{"compound": "MoCu3Te4", "space_group": "P-43m", "method": "HSE06", "V/N [Å^3/atom]": 26}
{"compound": "Pt3OsY2Si4", "space_group": "P-4m2", "method": "HSE06", "stiffness matrix element C33 [GPa]": 271.8, "stiffness matrix element C44 [GPa]": 81.89, "Poisson's ratio ν_H in the Hill approximation": 0.302, "longitudinal wave speed c_L in a polycrystal [km s⁻¹]": 5.274, "transverse sound velocity v_t of the polycrystalline aggregate [km s⁻¹]": 2.810, "Debye temperature from elastic wave velocities [K]": 365.2}
{"compound": "Sr2AsF", "space_group": "R-3m", "method": "HISS", "average electron effective mass [m_0]": 0.34}
{"compound": "Cu4AgRu3", "space_group": "Cm", "method": "r2SCAN", "average DOS within approximately ±0.2 eV of the Fermi level [states/eV per atom]": 0.726}
{"compound": "Xe (xenon)", "space_group": "Fm-3m", "method": "HSE06+D3", "V/N [Å^3/atom]": 72}
{"compound": "TiMo4STe9", "space_group": "Cm", "method": "LDA", "remark": "doubtful: it includes the strain energy of another functional's geometry", "ΔE_f [eV atom⁻¹]": -0.3}
{"compound": "Ni3Fe3Cu", "space_group": "R3m", "method": "PBEsol", "theoretical band gap [eV]": 0.0}
{"compound": "BeCu2GeS4", "space_group": "I-4", "method": "PET-OMAD-S+D3(BJ) (machine-learned potential)", "remark": "without LO-TO splitting", "highest-frequency Γ mode without LO–TO splitting [cm-1]": 562}